Simulation summary

baddeleyite-type hafnium(IV) oxide, titanium-on-hafnium substitution, charge-state-specific ground-state geometry by HSE06 hybrid DFT (remark: not checked against measurements) → formation energy relative to the unstrained crystal at -1.5% hydrostatic volume strain, defect charge 0 -100 meV, formation energy relative to the unstrained crystal at +1.5% hydrostatic volume strain, defect charge 0 96 meV, formation enthalpy change of the defect in charge state 0 with -2% equibiaxial strain in the (001) plane -250 meV, formation enthalpy change of the defect in charge state 0 with +2% equibiaxial strain in the (001) plane 182 meV, ΔE_f (q = 0) at -1% strain under uniaxial stress along [100] -32 meV, ΔE_f (q = 0) at +1% strain under uniaxial stress along [100] 33 meV
wurtzite AlN (space group P63mc), Hf on Al's site next to O on N's site, in its lowest form at each charge by HSE06 hybrid DFT (remark: not checked against measurements) → formation energy relative to the unstrained crystal at -1.5% hydrostatic volume strain, defect charge 0 241 meV, formation energy relative to the unstrained crystal at +1.5% hydrostatic volume strain, defect charge 0 -236 meV, formation enthalpy change of the defect in charge state 0 with -2% equibiaxial strain in the (001) plane 408 meV, formation enthalpy change of the defect in charge state 0 with +2% equibiaxial strain in the (001) plane -431 meV, formation energy at -1% strain under [100] uniaxial stress relative to the unstrained crystal, charge state 0, energetically most favourable orientation 71 meV, formation energy at +1% strain under [100] uniaxial stress relative to the unstrained crystal, charge state 0, energetically most favourable orientation -80 meV
4H-carborundum, fluorine in an interstitial position, charge-state-specific ground-state geometry by HSE06 hybrid DFT (remark: not checked against measurements) → E_f(strained) − E_f(unstrained) for q = +1 at E_F = E_VBM, hydrostatic ΔV/V_0 = -1.5% 221 meV, E_f(strained) − E_f(unstrained) for q = +1 at E_F = E_VBM, hydrostatic ΔV/V_0 = +1.5% -215 meV, formation enthalpy change of the defect in charge state +1 with -2% equibiaxial strain in the (001) plane, Fermi energy at the valence-band edge 191 meV, formation enthalpy change of the defect in charge state +1 with +2% equibiaxial strain in the (001) plane, Fermi energy at the valence-band edge -18 meV, E_form(ε = -1%) − E_form(ε = 0), uniaxial σ ∥ [100], q = +1, E_F = E_V, lowest-energy orientation 85 meV, E_form(ε = +1%) − E_form(ε = 0), uniaxial σ ∥ [100], q = +1, E_F = E_V, lowest-energy orientation 12 meV
InGaZnO4 (indium gallium zinc oxide) (space group P2/m, #10), complex of a tungsten-on-indium substitution and the zinc vacancy, cations ordered, energetically most favourable configuration at each charge by HSE06 hybrid DFT (remark: the supercell may bias an open shell's anisotropy; not checked against measurements) → E_f(strained) − E_f(unstrained) for q = +2 at E_F = E_VBM, hydrostatic ΔV/V_0 = -1.5% 9 meV, E_f(strained) − E_f(unstrained) for q = +2 at E_F = E_VBM, hydrostatic ΔV/V_0 = +1.5% -40 meV, formation enthalpy change of the defect in charge state +2 with -2% equibiaxial strain in the (001) plane, Fermi energy at the valence-band edge -443 meV, formation enthalpy change of the defect in charge state +2 with +2% equibiaxial strain in the (001) plane, Fermi energy at the valence-band edge 362 meV, formation energy change ΔE_form at the VBM for defect charge +2 (uniaxial stress ∥ [100], -1% strain) -10 meV, formation energy change ΔE_form at the VBM for defect charge +2 (uniaxial stress ∥ [100], +1% strain) -1 meV
zincblende SiGe, silicon vacancy, alloy with ordered site occupancies, energetically preferred defect structure taken separately for each charge by HSE06 hybrid DFT (remark: the spin is unsure; not checked against measurements) → E_f(strained) − E_f(unstrained) for q = -1 at E_F = E_VBM, hydrostatic ΔV/V_0 = -1.5% -108 meV, E_f(strained) − E_f(unstrained) for q = -1 at E_F = E_VBM, hydrostatic ΔV/V_0 = +1.5% 84 meV, ΔE_f at +2% biaxial strain in the (001) plane, lowest-energy defect orientation, q = -1, E_F = E_VBM -124 meV, E_form(ε = -1%) − E_form(ε = 0), uniaxial σ ∥ [110], q = -1, E_F = E_V, lowest-energy orientation -130 meV, E_form(ε = +1%) − E_form(ε = 0), uniaxial σ ∥ [110], q = -1, E_F = E_V, lowest-energy orientation -27 meV
Si (elemental silicon), substitutional scandium atom, charge-state-specific ground-state geometry by HSE06 hybrid DFT → E_f(strained) − E_f(unstrained) for q = +1 at E_F = E_VBM, hydrostatic ΔV/V_0 = -1.5% 31 meV, E_f(strained) − E_f(unstrained) for q = +1 at E_F = E_VBM, hydrostatic ΔV/V_0 = +1.5% -56 meV, ΔE_f at -2% biaxial strain in the (001) plane, lowest-energy defect orientation, q = +1, E_F = E_VBM 73 meV, E_form(ε = -1%) − E_form(ε = 0), uniaxial σ ∥ [110], q = +1, E_F = E_V, lowest-energy orientation 2 meV, E_form(ε = +1%) − E_form(ε = 0), uniaxial σ ∥ [110], q = +1, E_F = E_V, lowest-energy orientation -51 meV
GaN (gallium mononitride), complex of a magnesium-on-gallium substitution and fluorine in an interstitial position, charge-state-specific ground-state geometry by HSE06 hybrid DFT (remark: not checked against measurements) → E_f(strained) − E_f(unstrained) for q = -1 at E_F = E_VBM, hydrostatic ΔV/V_0 = -1.5% 233 meV, E_f(strained) − E_f(unstrained) for q = -1 at E_F = E_VBM, hydrostatic ΔV/V_0 = +1.5% -229 meV, formation enthalpy change of the defect in charge state -1 with -2% equibiaxial strain in the (001) plane, Fermi energy at the valence-band edge 331 meV, formation enthalpy change of the defect in charge state -1 with +2% equibiaxial strain in the (001) plane, Fermi energy at the valence-band edge -493 meV, E_form(ε = -1%) − E_form(ε = 0), uniaxial σ ∥ [100], q = -1, E_F = E_V, lowest-energy orientation 13 meV, E_form(ε = +1%) − E_form(ε = 0), uniaxial σ ∥ [100], q = -1, E_F = E_V, lowest-energy orientation -110 meV
beta-gallium sesquioxide (space group C2/m, #12), rhodium-on-gallium substitution, charge-state-specific ground-state geometry by HSE06 hybrid DFT (remark: the supercell may bias an open shell's anisotropy; not checked against measurements) → E_f(strained) − E_f(unstrained) for q = +2 at E_F = E_VBM, hydrostatic ΔV/V_0 = -1.5% 34 meV, E_f(strained) − E_f(unstrained) for q = +2 at E_F = E_VBM, hydrostatic ΔV/V_0 = +1.5% -35 meV, formation enthalpy change of the defect in charge state +2 with -2% equibiaxial strain in the (001) plane, Fermi energy at the valence-band edge 31 meV, formation enthalpy change of the defect in charge state +2 with +2% equibiaxial strain in the (001) plane, Fermi energy at the valence-band edge 134 meV, formation energy change ΔE_form at the VBM for defect charge +2 (uniaxial stress ∥ [100], -1% strain) -17 meV, formation energy change ΔE_form at the VBM for defect charge +2 (uniaxial stress ∥ [100], +1% strain) 18 meV
TiN (titanium(III) nitride), tungsten-on-titanium substitution by DFT (PBEsol) (remark: not checked against measurements) → ΔE_f at a hydrostatic volume change ΔV/V_0 = -1.5% 36 meV, ΔE_f at a hydrostatic volume change ΔV/V_0 = +1.5% -31 meV, formation energy relative to the unstrained crystal at -2% biaxial strain in the (001) plane 95 meV, formation energy relative to the unstrained crystal at +2% biaxial strain in the (001) plane -55 meV, change in defect formation energy at -1% strain under uniaxial stress along [100] 17 meV, change in defect formation energy at +1% strain under uniaxial stress along [100] -12 meV
MgO (magnesium monoxide), copper-on-magnesium substitution, charge-state-specific ground-state geometry by HSE06 hybrid DFT (remark: the supercell may bias an open shell's anisotropy; not checked against measurements) → E_f(strained) − E_f(unstrained) for q = +1 at E_F = E_VBM, hydrostatic ΔV/V_0 = -1.5% -20 meV, E_f(strained) − E_f(unstrained) for q = +1 at E_F = E_VBM, hydrostatic ΔV/V_0 = +1.5% 20 meV, ΔE_f at -2% biaxial strain in the (001) plane, lowest-energy defect orientation, q = +1, E_F = E_VBM 13 meV, ΔE_f at +2% biaxial strain in the (001) plane, lowest-energy defect orientation, q = +1, E_F = E_VBM 62 meV, E_form(ε = -1%) − E_form(ε = 0), uniaxial σ ∥ [110], q = +1, E_F = E_V, lowest-energy orientation 23 meV, E_form(ε = +1%) − E_form(ε = 0), uniaxial σ ∥ [110], q = +1, E_F = E_V, lowest-energy orientation 53 meV
zincblende boron nitride, complex of an oxygen-on-nitrogen substitution and hydrogen in an interstitial position, charge-state-specific ground-state geometry by HSE06 hybrid DFT (remark: not checked against measurements) → formation energy relative to the unstrained crystal at -1.5% hydrostatic volume strain, defect charge 0 175 meV, formation energy relative to the unstrained crystal at +1.5% hydrostatic volume strain, defect charge 0 -173 meV, change in defect formation energy at -2% biaxial strain in the (001) plane, most favorable orientation, charge state 0 362 meV, change in defect formation energy at +2% biaxial strain in the (001) plane, most favorable orientation, charge state 0 -361 meV, formation energy at -1% strain under [110] uniaxial stress relative to the unstrained crystal, charge state 0, energetically most favourable orientation 56 meV, formation energy at +1% strain under [110] uniaxial stress relative to the unstrained crystal, charge state 0, energetically most favourable orientation -130 meV
sinoite (disilicon dinitride oxide), titanium-on-silicon substitution, charge-state-specific ground-state geometry by HSE06 hybrid DFT (remark: the supercell may bias an open shell's anisotropy; not checked against measurements) → E_f(strained) − E_f(unstrained) for q = -1 at E_F = E_VBM, hydrostatic ΔV/V_0 = -1.5% 172 meV, E_f(strained) − E_f(unstrained) for q = -1 at E_F = E_VBM, hydrostatic ΔV/V_0 = +1.5% -183 meV, formation enthalpy change of the defect in charge state -1 with -2% equibiaxial strain in the (001) plane, Fermi energy at the valence-band edge 405 meV, formation enthalpy change of the defect in charge state -1 with +2% equibiaxial strain in the (001) plane, Fermi energy at the valence-band edge -504 meV, formation energy change ΔE_form at the VBM for defect charge -1 (uniaxial stress ∥ [100], -1% strain) 122 meV, formation energy change ΔE_form at the VBM for defect charge -1 (uniaxial stress ∥ [100], +1% strain) -134 meV
monoclinic zirconium(IV) oxide (space group P21/c, #14), antimony-on-zirconium substitution, charge-state-specific ground-state geometry by HSE06 hybrid DFT (remark: not checked against measurements) → E_f(strained) − E_f(unstrained) for q = +1 at E_F = E_VBM, hydrostatic ΔV/V_0 = -1.5% -10 meV, E_f(strained) − E_f(unstrained) for q = +1 at E_F = E_VBM, hydrostatic ΔV/V_0 = +1.5% -11 meV, formation enthalpy change of the defect in charge state +1 with -2% equibiaxial strain in the (001) plane, Fermi energy at the valence-band edge -335 meV, formation enthalpy change of the defect in charge state +1 with +2% equibiaxial strain in the (001) plane, Fermi energy at the valence-band edge 204 meV, formation energy change ΔE_form at the VBM for defect charge +1 (uniaxial stress ∥ [100], -1% strain) -40 meV, formation energy change ΔE_form at the VBM for defect charge +1 (uniaxial stress ∥ [100], +1% strain) 40 meV
GaAs (gallium monoarsenide), tin-on-arsenic substitution, charge-state-specific ground-state geometry by HSE06 hybrid DFT → formation energy relative to the unstrained crystal at -1.5% hydrostatic volume strain, defect charge 0 89 meV, formation energy relative to the unstrained crystal at +1.5% hydrostatic volume strain, defect charge 0 -87 meV, change in defect formation energy at -2% biaxial strain in the (001) plane, most favorable orientation, charge state 0 71 meV, change in defect formation energy at +2% biaxial strain in the (001) plane, most favorable orientation, charge state 0 -190 meV, formation energy at -1% strain under [110] uniaxial stress relative to the unstrained crystal, charge state 0, energetically most favourable orientation -7 meV, formation energy at +1% strain under [110] uniaxial stress relative to the unstrained crystal, charge state 0, energetically most favourable orientation -52 meV
rhombohedral LaAlO3 (space group R-3c), F on O's site next to interstitial H, in its lowest form at each charge by HSE06 hybrid DFT (remark: rough, as the host's stress is far from linear; the pair may not be bound; not checked against measurements) → E_f(strained) − E_f(unstrained) for q = +2 at E_F = E_VBM, hydrostatic ΔV/V_0 = -1.5% 100 meV, E_f(strained) − E_f(unstrained) for q = +2 at E_F = E_VBM, hydrostatic ΔV/V_0 = +1.5% -102 meV, formation enthalpy change of the defect in charge state +2 with +2% equibiaxial strain in the (001) plane, Fermi energy at the valence-band edge -74 meV, E_form(ε = +1%) − E_form(ε = 0), uniaxial σ ∥ [100], q = +2, E_F = E_V, lowest-energy orientation 14 meV
bixbyite diindium trioxide, iron-on-indium substitution, charge-state-specific ground-state geometry by HSE06 hybrid DFT (remark: the supercell may bias an open shell's anisotropy; not checked against measurements) → E_f(strained) − E_f(unstrained) for q = +1 at E_F = E_VBM, hydrostatic ΔV/V_0 = -1.5% -128 meV, E_f(strained) − E_f(unstrained) for q = +1 at E_F = E_VBM, hydrostatic ΔV/V_0 = +1.5% 118 meV, ΔE_f at -2% biaxial strain in the (001) plane, lowest-energy defect orientation, q = +1, E_F = E_VBM -159 meV, ΔE_f at +2% biaxial strain in the (001) plane, lowest-energy defect orientation, q = +1, E_F = E_VBM 161 meV, E_form(ε = -1%) − E_form(ε = 0), uniaxial σ ∥ [110], q = +1, E_F = E_V, lowest-energy orientation -76 meV, E_form(ε = +1%) − E_form(ε = 0), uniaxial σ ∥ [110], q = +1, E_F = E_V, lowest-energy orientation -22 meV
cubic yttrium sesquioxide, complex of the yttrium vacancy and hydrogen in an interstitial position, charge-state-specific ground-state geometry by HSE06 hybrid DFT (remark: not checked against measurements) → E_f(strained) − E_f(unstrained) for q = -2 at E_F = E_VBM, hydrostatic ΔV/V_0 = -1.5% 96 meV, E_f(strained) − E_f(unstrained) for q = -2 at E_F = E_VBM, hydrostatic ΔV/V_0 = +1.5% -112 meV, ΔE_f at -2% biaxial strain in the (001) plane, lowest-energy defect orientation, q = -2, E_F = E_VBM -50 meV, ΔE_f at +2% biaxial strain in the (001) plane, lowest-energy defect orientation, q = -2, E_F = E_VBM -368 meV, E_form(ε = -1%) − E_form(ε = 0), uniaxial σ ∥ [110], q = -2, E_F = E_V, lowest-energy orientation -40 meV, E_form(ε = +1%) − E_form(ε = 0), uniaxial σ ∥ [110], q = -2, E_F = E_V, lowest-energy orientation -71 meV
sapphire (aluminum(III) oxide), complex of an oxygen interstitial and an oxygen interstitial, charge-state-specific ground-state geometry by HSE06 hybrid DFT (remark: the supercell may bias an open shell's anisotropy; not checked against measurements) → E_f(strained) − E_f(unstrained) for q = +2 at E_F = E_VBM, hydrostatic ΔV/V_0 = -1.5% 562 meV, E_f(strained) − E_f(unstrained) for q = +2 at E_F = E_VBM, hydrostatic ΔV/V_0 = +1.5% -549 meV, formation enthalpy change of the defect in charge state +2 with -2% equibiaxial strain in the (001) plane, Fermi energy at the valence-band edge 1369 meV, formation enthalpy change of the defect in charge state +2 with +2% equibiaxial strain in the (001) plane, Fermi energy at the valence-band edge -895 meV, E_form(ε = -1%) − E_form(ε = 0), uniaxial σ ∥ [100], q = +2, E_F = E_V, lowest-energy orientation 197 meV, E_form(ε = +1%) − E_form(ε = 0), uniaxial σ ∥ [100], q = +2, E_F = E_V, lowest-energy orientation -209 meV
Ru (elemental ruthenium), substitutional molybdenum atom by DFT (PBEsol) (remark: this method missed its lab check) → ΔE_f at a hydrostatic volume change ΔV/V_0 = -1.5% 61 meV, ΔE_f at a hydrostatic volume change ΔV/V_0 = +1.5% -59 meV, formation energy relative to the unstrained crystal at -2% biaxial strain in the (001) plane 111 meV, formation energy relative to the unstrained crystal at +2% biaxial strain in the (001) plane -100 meV, change in defect formation energy at -1% strain under uniaxial stress along [100] 19 meV, change in defect formation energy at +1% strain under uniaxial stress along [100] -19 meV
cubic diamond (carbon), complex of a carbon vacancy and hydrogen in an interstitial position, charge-state-specific ground-state geometry by HSE06 hybrid DFT → formation energy relative to the unstrained crystal at -1.5% hydrostatic volume strain, defect charge 0 103 meV, formation energy relative to the unstrained crystal at +1.5% hydrostatic volume strain, defect charge 0 -111 meV, change in defect formation energy at -2% biaxial strain in the (001) plane, most favorable orientation, charge state 0 103 meV, change in defect formation energy at +2% biaxial strain in the (001) plane, most favorable orientation, charge state 0 -386 meV, formation energy at -1% strain under [110] uniaxial stress relative to the unstrained crystal, charge state 0, energetically most favourable orientation 5 meV, formation energy at +1% strain under [110] uniaxial stress relative to the unstrained crystal, charge state 0, energetically most favourable orientation -100 meV
cubic scandium sesquioxide, complex of a fluorine-on-oxygen substitution and the oxygen vacancy, charge-state-specific ground-state geometry by HSE06 hybrid DFT (remark: not checked against measurements) → E_f(strained) − E_f(unstrained) for q = +1 at E_F = E_VBM, hydrostatic ΔV/V_0 = -1.5% 18 meV, E_f(strained) − E_f(unstrained) for q = +1 at E_F = E_VBM, hydrostatic ΔV/V_0 = +1.5% -25 meV, ΔE_f at -2% biaxial strain in the (001) plane, lowest-energy defect orientation, q = +1, E_F = E_VBM 38 meV, ΔE_f at +2% biaxial strain in the (001) plane, lowest-energy defect orientation, q = +1, E_F = E_VBM 16 meV, E_form(ε = -1%) − E_form(ε = 0), uniaxial σ ∥ [110], q = +1, E_F = E_V, lowest-energy orientation 8 meV, E_form(ε = +1%) − E_form(ε = 0), uniaxial σ ∥ [110], q = +1, E_F = E_V, lowest-energy orientation -6 meV
HfSiO4 (space group I41/amd), P on Si's site next to a vacancy of O, in its lowest form at each charge by HSE06 hybrid DFT (remark: not checked against measurements) → E_f(strained) − E_f(unstrained) for q = -1 at E_F = E_VBM, hydrostatic ΔV/V_0 = -1.5% 20 meV, E_f(strained) − E_f(unstrained) for q = -1 at E_F = E_VBM, hydrostatic ΔV/V_0 = +1.5% -46 meV, formation enthalpy change of the defect in charge state -1 with -2% equibiaxial strain in the (001) plane, Fermi energy at the valence-band edge -51 meV, E_form(ε = -1%) − E_form(ε = 0), uniaxial σ ∥ [100], q = -1, E_F = E_V, lowest-energy orientation -3 meV, E_form(ε = +1%) − E_form(ε = 0), uniaxial σ ∥ [100], q = -1, E_F = E_V, lowest-energy orientation -20 meV
zircon (ZrSiO4), hydrogen in an interstitial position, charge-state-specific ground-state geometry by HSE06 hybrid DFT (remark: not checked against measurements) → E_f(strained) − E_f(unstrained) for q = -1 at E_F = E_VBM, hydrostatic ΔV/V_0 = -1.5% 58 meV, E_f(strained) − E_f(unstrained) for q = -1 at E_F = E_VBM, hydrostatic ΔV/V_0 = +1.5% -61 meV, formation enthalpy change of the defect in charge state -1 with -2% equibiaxial strain in the (001) plane, Fermi energy at the valence-band edge -44 meV, formation enthalpy change of the defect in charge state -1 with +2% equibiaxial strain in the (001) plane, Fermi energy at the valence-band edge 29 meV, E_form(ε = -1%) − E_form(ε = 0), uniaxial σ ∥ [100], q = -1, E_F = E_V, lowest-energy orientation -32 meV, E_form(ε = +1%) − E_form(ε = 0), uniaxial σ ∥ [100], q = -1, E_F = E_V, lowest-energy orientation -12 meV
β-trisilicon tetranitride, complex of a phosphorus-on-silicon substitution and the nitrogen vacancy, charge-state-specific ground-state geometry by HSE06 hybrid DFT (remark: not checked against measurements) → E_f(strained) − E_f(unstrained) for q = +2 at E_F = E_VBM, hydrostatic ΔV/V_0 = -1.5% -54 meV, E_f(strained) − E_f(unstrained) for q = +2 at E_F = E_VBM, hydrostatic ΔV/V_0 = +1.5% 35 meV, formation enthalpy change of the defect in charge state +2 with -2% equibiaxial strain in the (001) plane, Fermi energy at the valence-band edge 84 meV, formation enthalpy change of the defect in charge state +2 with +2% equibiaxial strain in the (001) plane, Fermi energy at the valence-band edge -244 meV, E_form(ε = -1%) − E_form(ε = 0), uniaxial σ ∥ [100], q = +2, E_F = E_V, lowest-energy orientation -72 meV, E_form(ε = +1%) − E_form(ε = 0), uniaxial σ ∥ [100], q = +2, E_F = E_V, lowest-energy orientation -83 meV
khatyrkite (copper dialuminide), germanium-on-aluminum substitution by DFT (PBEsol) (remark: not checked against measurements) → ΔE_f at a hydrostatic volume change ΔV/V_0 = -1.5% 10 meV, ΔE_f at a hydrostatic volume change ΔV/V_0 = +1.5% -9 meV, formation energy relative to the unstrained crystal at -2% biaxial strain in the (001) plane -12 meV, formation energy relative to the unstrained crystal at +2% biaxial strain in the (001) plane 35 meV, change in defect formation energy at -1% strain under uniaxial stress along [100] -4 meV, change in defect formation energy at +1% strain under uniaxial stress along [100] 7 meV
α-quartz SiO2 (space group P3221), Pd on Si's site, in its lowest form at each charge by HSE06 hybrid DFT (remark: the supercell may bias an open shell's anisotropy; not checked against measurements) → E_f(strained) − E_f(unstrained) for q = +1 at E_F = E_VBM, hydrostatic ΔV/V_0 = -1.5% -9 meV, E_f(strained) − E_f(unstrained) for q = +1 at E_F = E_VBM, hydrostatic ΔV/V_0 = +1.5% 17 meV, formation enthalpy change of the defect in charge state +1 with -2% equibiaxial strain in the (001) plane, Fermi energy at the valence-band edge -136 meV, formation enthalpy change of the defect in charge state +1 with +2% equibiaxial strain in the (001) plane, Fermi energy at the valence-band edge 170 meV, E_form(ε = -1%) − E_form(ε = 0), uniaxial σ ∥ [100], q = +1, E_F = E_V, lowest-energy orientation -52 meV, E_form(ε = +1%) − E_form(ε = 0), uniaxial σ ∥ [100], q = +1, E_F = E_V, lowest-energy orientation 8 meV
bcc elemental tantalum, substitutional antimony atom by DFT (PBEsol) (remark: this method missed its lab check) → ΔE_f at a hydrostatic volume change ΔV/V_0 = -1.5% 54 meV, ΔE_f at a hydrostatic volume change ΔV/V_0 = +1.5% -55 meV, formation energy relative to the unstrained crystal at -2% biaxial strain in the (110) plane 56 meV, formation energy relative to the unstrained crystal at +2% biaxial strain in the (110) plane -76 meV, change in defect formation energy at -1% strain under uniaxial stress along [100] 7 meV, change in defect formation energy at +1% strain under uniaxial stress along [100] -12 meV
B20 cobalt monosilicide (space group P213, #198), vanadium-on-cobalt substitution by DFT (PBEsol) (remark: not checked against measurements) → ΔE_f at a hydrostatic volume change ΔV/V_0 = -1.5% 142 meV, ΔE_f at a hydrostatic volume change ΔV/V_0 = +1.5% -138 meV, formation energy relative to the unstrained crystal at -2% biaxial strain in the (001) plane 238 meV, formation energy relative to the unstrained crystal at +2% biaxial strain in the (001) plane -214 meV, change in defect formation energy at -1% strain under uniaxial stress along [100] 42 meV, change in defect formation energy at +1% strain under uniaxial stress along [100] -40 meV
Au (gold), substitutional indium atom by DFT (PBEsol) (remark: this method missed its lab check) → ΔE_f at a hydrostatic volume change ΔV/V_0 = -1.5% 56 meV, ΔE_f at a hydrostatic volume change ΔV/V_0 = +1.5% -55 meV, formation energy relative to the unstrained crystal at -2% biaxial strain in the (111) plane 17 meV, formation energy relative to the unstrained crystal at +2% biaxial strain in the (111) plane -72 meV, change in defect formation energy at -1% strain under uniaxial stress along [100] -2 meV, change in defect formation energy at +1% strain under uniaxial stress along [100] -6 meV
Cu (copper), substitutional platinum atom by DFT (PBEsol) (remark: this method missed its lab check) → ΔE_f at a hydrostatic volume change ΔV/V_0 = -1.5% 76 meV, ΔE_f at a hydrostatic volume change ΔV/V_0 = +1.5% -70 meV, formation energy relative to the unstrained crystal at -2% biaxial strain in the (111) plane 149 meV, formation energy relative to the unstrained crystal at +2% biaxial strain in the (111) plane -100 meV, change in defect formation energy at -1% strain under uniaxial stress along [100] 10 meV, change in defect formation energy at +1% strain under uniaxial stress along [100] -7 meV
Pt (platinum), substitutional germanium atom by DFT (PBEsol) (remark: this method missed its lab check) → ΔE_f at a hydrostatic volume change ΔV/V_0 = -1.5% -12 meV, ΔE_f at a hydrostatic volume change ΔV/V_0 = +1.5% 7 meV, formation energy relative to the unstrained crystal at -2% biaxial strain in the (111) plane -28 meV, formation energy relative to the unstrained crystal at +2% biaxial strain in the (111) plane -8 meV, change in defect formation energy at -1% strain under uniaxial stress along [100] -5 meV, change in defect formation energy at +1% strain under uniaxial stress along [100] -3 meV
fcc Ir (space group Fm-3m), Mo on Ir's site by DFT (PBEsol) (remark: this method missed its lab check) → ΔE_f at a hydrostatic volume change ΔV/V_0 = -1.5% 31 meV, ΔE_f at a hydrostatic volume change ΔV/V_0 = +1.5% -31 meV, formation energy relative to the unstrained crystal at -2% biaxial strain in the (111) plane 63 meV, formation energy relative to the unstrained crystal at +2% biaxial strain in the (111) plane -60 meV, change in defect formation energy at -1% strain under uniaxial stress along [100] 8 meV, change in defect formation energy at +1% strain under uniaxial stress along [100] -9 meV